DFT results

| compound | symmetry | functional | result |
|---|---|---|---|
| Cs₂BaGe₂Te₄ | C2/m | r2SCAN meta-GGA | theoretical minimum vertical band gap 0.857 eV |
| C₁₁H₂₄Cl₆Tl₂Te₂ | P1̄ | HSE06+D3 | theoretical minimum vertical band gap 3.575 eV; hole effective mass (harmonic mean over directions) 4.177 m_e |